At the SCAN+rVV10 level, Sn₄Cu₄Pd₇Ni (space group P-43m, #215) (remark: doubtful: it includes the strain energy of another functional's geometry) shows an energy of mixing from Ni2CuSn and Pd2CuSn in the Fm-3m structure of 10.25 meV/atom.